Calculated properties

Q: What does r2SCAN and r2SCAN+rVV10 give for rhombohedral YInTeS [R3m] (remark: signs depend on the cell's orientation)?
A: The r22^el is -1.27 pm/V, the r33^el is -1.53 pm/V, the r13^el is 0.63 pm/V and the r51^el is 0.55 pm/V.